crystal & system & method & remark & NQCC C_Q for ¹⁷O [MHz] \\
\hline
low-density a-InGaZnO4 (ρ = 5.24 g/cm³) & O atom (bonded to 2 Ga and 1 Zn; 3.68 Å from the defect) at interstitial H (charge -1; as a hydroxyl; nearest metals Zn at 2.5 Å, In at 2.7 Å, In at 2.7 Å, Zn at 3.1 Å and In at 3.3 Å) & LAK on r²SCAN geometries & such values missed their lab check; a learned potential made the glass; it may ionize in a larger cell; metals trap two of the electrons, and in HSE06 such forms are almost never as stable as charge +1; includes a lasting rearrangement of the glass & 4.84 \\